First-principles data

[r²SCAN+rVV10, for the best-conducting or the mean polarisation] CdIn2Sn2 (space group P-3m1): energy of the lowest plasmon for the best-conducting or the mean polarisation = 11.40 eV